DFT results

[r²SCAN + harmonic transition-state theory] a regular O atom near the interface of amorphous Al2O3 on amorphous InGaZnO4, 1.2 Å into the amorphous Al2O3 from interface 1, total charge +1, reaction: O-H → H on another O, sought towards the channel's middle (remark: one path at one site in one model; the products have a lower arrangement; only H's modes are counted; no tunnelling; not checked against measurements): ratio of reverse rate constants for H and D, kr(H)/kr(D), at 125 °C = 3.5, ratio of reverse rate constants for H and D, kr(H)/kr(D), at 400 °C = 2.3
[r²SCAN + harmonic transition-state theory] SiO2/Si(001), Si dangling bond (backed by three Si, a model of the Pb1 centre) near the interface, 0.6 Å into the Si from interface 2, total charge 0, reaction: Si-H + HF → Si-F + H2 (remark: one path at one site in one model; the products have a lower arrangement; only H's modes are counted; no tunnelling; not checked against measurements): ratio of reverse rate constants for H and D, kr(H)/kr(D), at 125 °C = 2.0, ratio of reverse rate constants for H and D, kr(H)/kr(D), at 400 °C = 2.0